Simulation summary

Ba2Cu3O4Br2 (Fmmm), Sb substituting for Cu (site 1 of 2), 1 in 9 / vdW-DF-C09 / mean density of states in a window of roughly ±0.4 eV centred on E_F: 0.247 states/eV per atom / total spin moment m_s of the cell: 0.005 Bohr magnetons / largest on-site spin moment: 0.002 Bohr magnetons
pyrite iridium oxide, point defect Cd_Ir, doped with 12.5% cadmium / DFT (r2SCAN) / mean density of states in a window of roughly ±0.4 eV centred on E_F: 0.591 states/eV per atom
ScHf2Al9 (P4/mmm), neutral Hf-on-Al antisite (site 3 of 4), 24-atom cell / MVS / mean density of states in a window of roughly ±0.4 eV centred on E_F: 0.319 states/eV per atom
NbTiZrN₃ (I4mm), neutral point defect V_Nb, 30-atom supercell / r²SCAN+rVV10 / mean density of states in a window of roughly ±0.4 eV centred on E_F: 0.306 states/eV per atom
Pd₃Ca₂Si (R3̄m), neutral point defect Ca_Pd, 24-atom supercell / HISS / mean density of states in a window of roughly ±0.4 eV centred on E_F: 0.292 states/eV per atom
Ge2Si7C3 (Cm) / DFT-PBEsol / mean density of states in a window of roughly ±0.4 eV centred on E_F: 0.139 states/eV per atom
ScMg₁₅ (P6̄m2), neutral point defect V_Mg (site 5 of 5), 48-atom supercell / SCAN+rVV10 / mean density of states in a window of roughly ±0.4 eV centred on E_F: 0.472 states/eV per atom
Nb2RhCo2 (P4/mbm) / DFT-PBEsol / mean density of states in a window of roughly ±0.4 eV centred on E_F: 0.904 states/eV per atom
Ba5Mg4In4 (P-1), neutral H interstitial, 26-atom cell / hybrid DFT (HSE06) / mean density of states in a window of roughly ±0.4 eV centred on E_F: 0.662 states/eV per atom
V2Pd (Fd-3m) / vdW-DF3-opt1 (remark: doubtful: the average over energy may be far from the value at the Fermi level itself, and can even change the other way) / mean density of states in a window of roughly ±0.4 eV centred on E_F: 0.968 states/eV per atom
SnCu₇ (Fm3̄m), neutral point defect V_Cu (next to 10 Cu and 2 Sn), 32-atom supercell / r²SCAN+SOC / mean density of states in a window of roughly ±0.4 eV centred on E_F: 0.293 states/eV per atom
cubic Laves phase Os₂Th / hybrid DFT (HSE06) / mean density of states in a window of roughly ±0.4 eV centred on E_F: 0.682 states/eV per atom
ScNi2Al (Fm-3m), Zn substituting for Ni, 1 in 16 / DFT (r2SCAN) / mean density of states in a window of roughly ±0.4 eV centred on E_F: 0.577 states/eV per atom
Cu₄PtTi (F4̄3m), point defect Ta_Ti, site fraction 1/4 / DFT (r2SCAN) / mean density of states in a window of roughly ±0.4 eV centred on E_F: 0.454 states/eV per atom
Ca2ZnNSb (P4/mmm), neutral Zn vacancy, 30-atom cell / DFT-PBEsol / mean density of states in a window of roughly ±0.4 eV centred on E_F: 0.259 states/eV per atom
Sn₂InAg₇ (C2/m) / vdW-DF-cx / mean density of states in a window of roughly ±0.4 eV centred on E_F: 0.305 states/eV per atom